Simulation summary

V2RhPt3 (space group Pmm2), (110) surface, 6.6 Å film; DFT (r2SCAN); calculated electronic band gap: 0.0 eV
Ca2Mg3Ag (space group P6_3/mmc, no. 194), (10-10) face, t_film = 15.8 Å; r2SCAN+D4 (remark: doubtful: it includes the strain energy of another functional's geometry); surface energy σ: 0.7 J/m^2